Calculated properties

We ran r²SCAN on Zn3Al6SiP4Se8 (space group I-42m, No. 121) and found that its bulk modulus B_0 is 59 GPa. When LuTaO4 (space group P2/c) is calculated with HSE, the heat of formation is -3.35 eV/atom. We ran r²SCAN on VAl4 (space group C2/m, No. 12) and found that its crystallographic density D_x is 3.57 g/cc, its energy above the convex hull of competing phases is 31 meV per atom, its E_coh per atom is 4.05 eV/atom and its electronic density of states at the Fermi level N(E_F) is 0.33 per eV per atom. When Zr2NiN (space group Cmcm, No. 63) is calculated with r²SCAN, the heat of formation is -1.11 eV/atom. Experimentally, MgBr2 (P-3m1) has a band gap of 8.2 eV. When magnesium dibromide (space group P-31m, No. 162) is calculated with HSE, the calculated smallest direct band-gap energy E_g,dir is 4.16 eV. When As2SeS2 (space group P2_1/c, No. 14) is calculated with r2SCAN+rVV10, the modulus of elasticity in shear is 15 GPa and the tensile modulus is 37 GPa. When La4Ru11Rh4GeAs48 (space group R-3, No. 148) is calculated with r²SCAN, the mean atomic volume is 18.6 Å3/atom. When CsZr4Ga2Sb2 (space group Cmmm, No. 65) is calculated with r²SCAN, the E_surf for the lowest-energy termination of the most easily formed face is 0.27 J m⁻² and the Φ (lowest-energy face, lowest-energy termination) is 1.73 eV. When SrGa2SiO6 (space group P2_1/c, No. 14) is calculated with HSE, the calculated E_g is 5.26 eV. When BaCdThTe4 (space group Ama2) is calculated with r2SCAN+rVV10, the heat of formation is -1.22 eV/atom. When a CaNiGe(100) slab (space group P2_1/c, No. 14) (NM calculation) is calculated with r²SCAN, the work function Φ is 2.83 eV. We ran MS2 on Sr7Mg5Si8O28 (space group Cm, No. 8) and found that its calculated E_g is 4.67 eV. We ran HSE on Y7Cu16AuO32 (space group P1, No. 1) (remark: the magnetic order is undecided) and found that its magnetization M is 0.07 μ_B/atom. We ran r²SCAN on RbNaTl2V2O7 (space group P3, No. 143) and found that its mean atomic volume is 17.1 Å3/atom. When Sr4BiSe2I (space group I4/mmm, No. 139) is calculated with HSEsol, the magnetization M is 0.00 μ_B/atom. When Pb3Er8Bi5Te24 (space group Cm) is calculated with r2SCAN+rVV10, the crystallographic density D_x is 7.36 g/cc, the energy above the convex hull of competing phases is 54 meV per atom and the electronic density of states at the Fermi level N(E_F) is 0.32 per eV per atom. When ScAlO3 (space group R3c) is calculated with HSE (remark: without LO-TO splitting), the highest-frequency Γ mode without LO–TO splitting is 720 1/cm. When half-Heusler LiZnAs (space group F-43m) is calculated with r²SCAN, the mean atomic volume is 17.2 Å3/atom. We ran r²SCAN on Zr4Mn3Fe3Ni2 (space group C2/m, No. 12) and found that its crystallographic density D_x is 7.42 g/cc, its energy above the convex hull of competing phases is -1 meV per atom, its E_coh per atom is 4.91 eV/atom and its electronic density of states at the Fermi level N(E_F) is 0.53 per eV per atom. We ran r²SCAN on Y3N5 (space group P4/mmm, No. 123) and found that its bulk modulus B_0 is 83 GPa. When CaSc2Pt3 (space group P4/mmm, No. 123) is calculated with r²SCAN, the magnetization M is 0.00 μ_B/atom. When Pd5Pt3As2Te14 (space group P-3m1) is calculated with r²SCAN, the calculated E_g is 0.00 eV. We ran r²SCAN on a Pd5Pb3(100) slab (space group C2/c, No. 15) and found that its work function Φ is 4.23 eV. When MgTi2O4 (space group Cmcm, No. 63) is calculated with GGA-PBEsol, the modulus of elasticity in shear is 101 GPa and the tensile modulus is 260 GPa. We ran LDA on MoRe2B (space group Cmcm, No. 63) (compare: mixture) and found that its volume in the local-density approximation is 12.21 Å3/atom and its energy of formation ΔE_f (DFT-LDA) is -0.275 eV/atom. When Ca3Nb4O14 (space group R-3m) is calculated with r²SCAN, the bulk modulus B_0 is 129 GPa. When CsCe6O12 (space group P-3m1) is calculated with r²SCAN, the modulus of elasticity in shear is 50 GPa and the tensile modulus is 133 GPa. We ran r²SCAN on VGaB (space group Cmcm) and found that its modulus of elasticity in shear is 110 GPa and its tensile modulus is 276 GPa. When CoBO3 (space group R-3c, No. 167) (ion: Cu, by: interstitial, directions: 1) is calculated with a search for hops corrected in HSE06 (with a learned potential, which alone relaxed some or all structures), the HSE06 diffusion barrier for interstitial copper along the most favourable path is 0.38 eV. When Zn2InTaN4 (space group I-42m, No. 121) is calculated with r2SCAN+rVV10, the crystallographic density D_x is 7.65 g/cc, the energy above the convex hull of competing phases is 3 meV per atom and the E_coh per atom is 4.77 eV/atom. We ran r²SCAN on RaH2 (space group Fm-3m, No. 225) and found that its mean atomic volume is 23.5 Å3/atom. We ran r²SCAN on CaMgPd (space group P-62m, No. 189) (NM calculation) and found that its mean atomic volume is 22.3 Å3/atom.